Simulation summary

hydroxylated m-HfO2(-111) slab with 2.3 singly coordinated and 2.3 bridge-bonded OH groups per nm² of surface, surface Hf atom (bonded to 6 O, and to N of the adsorbate; 1.5 Å below the adsorbate-free surface's top heavy atom; one of 2 alike) beside intact adsorbed W(NtBu)2(NMe2)2, adsorbate coverage of 0.57 per nm² / PBEsol ΔSCF on r²SCAN+rVV10 geometries (remark: its lab check passed, but had no case like this; at best metastable, as a reacted form is lower; less sure for a transition metal in a compound) / Hf 4f7/2 chemical shift referenced to the substrate's own Hf 4f7/2 line: -0.07 eV